Q: What does DFT (PBEsol) give for orthorhombic TaIn2O4 in Imma, orthorhombic?
A: The volume is 16 Å³ per atom.